{"formula": "V₈C₇", "sg": "P4₃32", "case": "at T = 600 K", "xc": "r2SCAN", "remark": "metallic, and in good metals electrons carry most of the heat; the lattice part leaves out scattering by electrons, so may be too high", "lattice contribution to the thermal conductivity [W/m·K]": 14, "kL (no isotope scattering) [W/m·K]": 14, "κph with boundary scattering for 100 nm grains [W/m·K]": 8.3, "lattice contribution to the thermal diffusivity [mm²/s]": 3.5, "isochoric heat capacity per unit volume [MJ/(m³ K)]": 3.89, "anharmonic linewidth/frequency (heat-capacity-weighted, %)": 0.99}
{"formula": "CuMnVS₄", "sg": "Imma", "case": "at T = 600 K", "xc": "r2SCAN", "remark": "metallic, and in good metals electrons carry most of the heat; the lattice part leaves out scattering by electrons, so may be too high", "lattice contribution to the thermal conductivity [W/m·K]": 3.3, "kL (no isotope scattering) [W/m·K]": 3.3, "κph with boundary scattering for 100 nm grains [W/m·K]": 2.1, "lattice contribution to the thermal diffusivity [mm²/s]": 1.4, "isochoric heat capacity per unit volume [MJ/(m³ K)]": 2.35, "anharmonic linewidth/frequency (heat-capacity-weighted, %)": 4.8}